DFT results

Task: estimate the r2SCAN result for Mn4Co4N (space group No. 123).
Answer: crystal density 7.76 g cm⁻³, cohesive energy per atom 4.22 eV atom⁻¹ and total DOS at the Fermi energy 0.70 per eV per atom

Task: estimate the r2SCAN+rVV10 result for InGeTe3 (space group R-3).
Answer: E_form -0.26 eV atom⁻¹

Q: What does HSEsol give for RbBiHf2O6 (space group No. 25)?
A: The volume per atom is 14.0 Å^3/atom.

Task: estimate the r2SCAN result for V3OF5 (space group No. 31).
Answer: E_form -3.02 eV atom⁻¹